Simulation summary

According to transition-state theory with Eckart tunneling on r2SCAN-D4//ωB97X-D3(BJ), the gas-phase ligand exchange SiF4 + Al(C2H5)3 → SiF3CH2CH3 + Al(C2H5)2F (remark: not checked against measurements) has a log10 of the rate constant in cm³ molecule⁻¹ s⁻¹ (100 °C, high-pressure limit) of -19.1, a log10 of the rate constant in cm³ molecule⁻¹ s⁻¹ (200 °C, high-pressure limit) of -18.3, a log10 of the rate constant in cm³ molecule⁻¹ s⁻¹ (300 °C, high-pressure limit) of -17.7 and a log10 of the rate constant in cm³ molecule⁻¹ s⁻¹ (400 °C, high-pressure limit) of -17.3. At the transition-state theory with Eckart tunneling on r2SCAN-D4//ωB97X-D3(BJ) level, the ligand-exchange pathway from GeH4 + Al(CH3)3 to GeH3CH3 + AlH(CH3)2 in the gas phase (remark: not checked against measurements) shows a log10 of the rate constant in cm³ molecule⁻¹ s⁻¹ (100 °C, high-pressure limit) of -28.2, a log10 of the rate constant in cm³ molecule⁻¹ s⁻¹ (200 °C, high-pressure limit) of -25.1, a log10 of the rate constant in cm³ molecule⁻¹ s⁻¹ (300 °C, high-pressure limit) of -23.0 and a log10 of the rate constant in cm³ molecule⁻¹ s⁻¹ (400 °C, high-pressure limit) of -21.5. According to transition-state theory with Eckart tunneling on CCSD(T)//ωB97X-D3(BJ) (ωB97X-V for some structures), the ligand-exchange pathway from MoOF4 + Si2H6 to MoH(O)F3 + SiH3SiH2F in the gas phase (remark: not checked against measurements; its basis overbinds saddles with such heavy atoms, so the barrier is probably too low) has a log10 of the rate constant in cm³ molecule⁻¹ s⁻¹ (100 °C, high-pressure limit) of -24.6, a log10 of the rate constant in cm³ molecule⁻¹ s⁻¹ (200 °C, high-pressure limit) of -22.4, a log10 of the rate constant in cm³ molecule⁻¹ s⁻¹ (300 °C, high-pressure limit) of -20.9 and a log10 of the rate constant in cm³ molecule⁻¹ s⁻¹ (400 °C, high-pressure limit) of -19.8. At the transition-state theory with Eckart tunneling on r2SCAN-D4//ωB97X-D3(BJ) level, the gas-phase reaction Ru(chd)(CO)2 + Si(NH2)4 → RuH(NHSi(NH2)3)(chd)(CO)2 (second reactant: a molecular model of an amino group; surface modeled: silicon nitride; chd: 1,3-cyclohexadiene) (remark: not checked against measurements) shows a log10 of the rate constant in cm³ molecule⁻¹ s⁻¹ (100 °C, high-pressure limit) of -26.2, a log10 of the rate constant in cm³ molecule⁻¹ s⁻¹ (200 °C, high-pressure limit) of -24.0, a log10 of the rate constant in cm³ molecule⁻¹ s⁻¹ (300 °C, high-pressure limit) of -22.6 and a log10 of the rate constant in cm³ molecule⁻¹ s⁻¹ (400 °C, high-pressure limit) of -21.5. According to transition-state theory with Eckart tunneling on PW6B95-D3(BJ)//ωB97X-D3(BJ), the gas-phase oxidative addition Ir(CH2CHCH2)(CO)2 + SiH2Cl2 → IrH(CH2CHCH2)(SiHCl2)(CO)2 (remark: the same calculation in ωB97M-V missed its lab check on rates; overstated, as the saddle lies below the reactants; may be far slower at low pressure) has a log10 of the rate constant in cm³ molecule⁻¹ s⁻¹ (100 °C, high-pressure limit) of -15.1, a log10 of the rate constant in cm³ molecule⁻¹ s⁻¹ (200 °C, high-pressure limit) of -15.1, a log10 of the rate constant in cm³ molecule⁻¹ s⁻¹ (300 °C, high-pressure limit) of -15.2 and a log10 of the rate constant in cm³ molecule⁻¹ s⁻¹ (400 °C, high-pressure limit) of -15.2. At the transition-state theory with Eckart tunneling on PBE0-D3(BJ)//ωB97X-D3(BJ) level, the gas-phase reaction SiCl(CH3)3 + Si(OH)(CH3)(OSiH3)2 → Si(CH3)(OSiH3)2(OSi(CH3)3) + HCl (second reactant: a molecular model of a silanol beside a methyl; surface modeled: a low-k organosilicate) (remark: not checked against measurements) shows a log10 of the rate constant in cm³ molecule⁻¹ s⁻¹ (100 °C, high-pressure limit) of -30.4, a log10 of the rate constant in cm³ molecule⁻¹ s⁻¹ (200 °C, high-pressure limit) of -27.6, a log10 of the rate constant in cm³ molecule⁻¹ s⁻¹ (300 °C, high-pressure limit) of -25.7 and a log10 of the rate constant in cm³ molecule⁻¹ s⁻¹ (400 °C, high-pressure limit) of -24.3. At the transition-state theory with Eckart tunneling on CCSD(T)//ωB97X-D3(BJ) level, the gas-phase abstraction SiHCl3 + SiH3 → SiHCl2 + SiH3Cl (remark: this method's rates of abstraction were about tenfold off measurements) shows a log10 of the rate constant in cm³ molecule⁻¹ s⁻¹ (100 °C, high-pressure limit) of -26.1, a log10 of the rate constant in cm³ molecule⁻¹ s⁻¹ (200 °C, high-pressure limit) of -23.4, a log10 of the rate constant in cm³ molecule⁻¹ s⁻¹ (300 °C, high-pressure limit) of -21.6 and a log10 of the rate constant in cm³ molecule⁻¹ s⁻¹ (400 °C, high-pressure limit) of -20.3. At the transition-state theory with Eckart tunneling on PBE0-D3(BJ)//ωB97X-D3(BJ) level, the gas-phase reaction Al(CH3CH(CH3)O)(CH3)2 + cyclo[CH2SiH2CH2SiH2] → Al(CH2SiH2CH2SiH2CH3)(CH3CH(CH3)O)(CH3) (second reactant: a molecular model of a carbosilane ring of two Si; surface modeled: a low-k organosilicate) (remark: not checked against measurements; another of the model's groups binds in the highest saddle, which may lie too low) shows a log10 of the rate constant in cm³ molecule⁻¹ s⁻¹ (100 °C, high-pressure limit) of -28.5, a log10 of the rate constant in cm³ molecule⁻¹ s⁻¹ (200 °C, high-pressure limit) of -26.0, a log10 of the rate constant in cm³ molecule⁻¹ s⁻¹ (300 °C, high-pressure limit) of -24.3 and a log10 of the rate constant in cm³ molecule⁻¹ s⁻¹ (400 °C, high-pressure limit) of -23.1. At the transition-state theory with Eckart tunneling on PW6B95-D3(BJ)//ωB97X-D3(BJ) level, the abstraction IrF6(g) + H(g) → IrF5(g) + HF(g) (remark: not checked against measurements; spin-contaminated; part of the path wasn't followed, so the barrier may be higher; strong spin-orbit coupling is left out) shows a log10 of the rate constant in cm³ molecule⁻¹ s⁻¹ (100 °C, high-pressure limit) of -9.1, a log10 of the rate constant in cm³ molecule⁻¹ s⁻¹ (200 °C, high-pressure limit) of -9.2, a log10 of the rate constant in cm³ molecule⁻¹ s⁻¹ (300 °C, high-pressure limit) of -9.3 and a log10 of the rate constant in cm³ molecule⁻¹ s⁻¹ (400 °C, high-pressure limit) of -9.3. According to transition-state theory with Eckart tunneling on ωB97M-V//ωB97X-D3(BJ), the reaction of GeCl4 with CH3OH to form GeCl3OCH3 and HCl in the gas phase (remark: this method missed its lab check on rates) has a log10 of the rate constant in cm³ molecule⁻¹ s⁻¹ (100 °C, high-pressure limit) of -23.7, a log10 of the rate constant in cm³ molecule⁻¹ s⁻¹ (200 °C, high-pressure limit) of -21.6, a log10 of the rate constant in cm³ molecule⁻¹ s⁻¹ (300 °C, high-pressure limit) of -20.3 and a log10 of the rate constant in cm³ molecule⁻¹ s⁻¹ (400 °C, high-pressure limit) of -19.3. At the transition-state theory with Eckart tunneling on PW6B95-D3(BJ)//ωB97X-D3(BJ) level, the gas-phase reaction HfCp2Cl2 + HOSiH2OSiH2OH → Hf(OSiH2OSiH2OH)CpCl2 + CpH (second reactant: a molecular model of a pair of neighbouring silanols; surface modeled: silica) (remark: not checked against measurements; a proton relay through the neighboring OH wasn't searched, and can be far lower) shows a log10 of the rate constant in cm³ molecule⁻¹ s⁻¹ (100 °C, high-pressure limit) of -22.9, a log10 of the rate constant in cm³ molecule⁻¹ s⁻¹ (200 °C, high-pressure limit) of -21.7, a log10 of the rate constant in cm³ molecule⁻¹ s⁻¹ (300 °C, high-pressure limit) of -20.9 and a log10 of the rate constant in cm³ molecule⁻¹ s⁻¹ (400 °C, high-pressure limit) of -20.3. At the transition-state theory with Eckart tunneling on CCSD(T)//ωB97X-D3(BJ) level, the ligand-exchange pathway from SiCl4 + AlI3 to SiCl3I + AlClI2 in the gas phase (remark: not checked against measurements; its basis overbinds saddles with such heavy atoms, so the barrier is probably too low) shows a log10 of the rate constant in cm³ molecule⁻¹ s⁻¹ (100 °C, high-pressure limit) of -26.5, a log10 of the rate constant in cm³ molecule⁻¹ s⁻¹ (200 °C, high-pressure limit) of -24.1, a log10 of the rate constant in cm³ molecule⁻¹ s⁻¹ (300 °C, high-pressure limit) of -22.5 and a log10 of the rate constant in cm³ molecule⁻¹ s⁻¹ (400 °C, high-pressure limit) of -21.3. At the transition-state theory with Eckart tunneling on ωB97M-V//ωB97X-D3(BJ) level, the gas-phase protolysis SiHCl3 + (CH3)3CNH2 → SiCl3NHC(CH3)3 + H2 (remark: this method missed its lab check on rates) shows a log10 of the rate constant in cm³ molecule⁻¹ s⁻¹ (100 °C, high-pressure limit) of -34.5, a log10 of the rate constant in cm³ molecule⁻¹ s⁻¹ (200 °C, high-pressure limit) of -30.6, a log10 of the rate constant in cm³ molecule⁻¹ s⁻¹ (300 °C, high-pressure limit) of -28.0 and a log10 of the rate constant in cm³ molecule⁻¹ s⁻¹ (400 °C, high-pressure limit) of -26.1. At the transition-state theory with Eckart tunneling on ωB97M-V//ωB97X-D3(BJ) level, the gas-phase reaction Hf(CH3O)(MeCp)2(CH3) + cyclo[NHSiH2NHSiH2] → Hf(NHSiH2NHSiH2CH3)(CH3O)(MeCp)2 (second reactant: a molecular model of a silazane ring of two Si; surface modeled: silicon nitride) (remark: not checked against measurements; a structure keeps a stray imaginary mode) shows a log10 of the rate constant in cm³ molecule⁻¹ s⁻¹ (100 °C, high-pressure limit) of -26.2, a log10 of the rate constant in cm³ molecule⁻¹ s⁻¹ (200 °C, high-pressure limit) of -24.3, a log10 of the rate constant in cm³ molecule⁻¹ s⁻¹ (300 °C, high-pressure limit) of -22.9 and a log10 of the rate constant in cm³ molecule⁻¹ s⁻¹ (400 °C, high-pressure limit) of -22.0. At the transition-state theory with Eckart tunneling on r2SCAN-D4//ωB97X-D3(BJ) level, the reaction of WOF4 with HI to form WOF3I and HF in the gas phase (remark: the same calculation in ωB97M-V missed its lab check on rates) shows a log10 of the rate constant in cm³ molecule⁻¹ s⁻¹ (100 °C, high-pressure limit) of -20.4, a log10 of the rate constant in cm³ molecule⁻¹ s⁻¹ (200 °C, high-pressure limit) of -18.9, a log10 of the rate constant in cm³ molecule⁻¹ s⁻¹ (300 °C, high-pressure limit) of -17.8 and a log10 of the rate constant in cm³ molecule⁻¹ s⁻¹ (400 °C, high-pressure limit) of -17.1. According to transition-state theory with Eckart tunneling on r2SCAN-D4//ωB97X-D3(BJ), the gas-phase oxidative addition Mo(CH2CHCH2)Cp(CO) + SiH2Cl2 → MoH(CH2CHCH2)(SiHCl2)Cp(CO) (remark: the same calculation in ωB97M-V missed its lab check on rates; may be far slower at low pressure) has a log10 of the rate constant in cm³ molecule⁻¹ s⁻¹ (100 °C, high-pressure limit) of -16.3, a log10 of the rate constant in cm³ molecule⁻¹ s⁻¹ (200 °C, high-pressure limit) of -16.2, a log10 of the rate constant in cm³ molecule⁻¹ s⁻¹ (300 °C, high-pressure limit) of -16.1 and a log10 of the rate constant in cm³ molecule⁻¹ s⁻¹ (400 °C, high-pressure limit) of -16.0.